Calculated properties

Na6Rb3Sb2AsO12 in I222 was studied in LAK (remark: doubtful: it includes the strain energy of another functional's geometry), where its formation energy equals -1.90 eV per atom.
Within SOGGA11, Cr(Fe) (site 3 of 4) in Fe13Si3 in Pm-3m (1 in 26) (remark: doubtful) is found to have a density of states within about 0.4 eV of the Fermi level of 1.026 states/eV per atom, a spin polarisation near the Fermi level of 25.00 %, a net spin moment of the cell of 37.39 μB and a largest spin moment on one atom of 2.378 μB.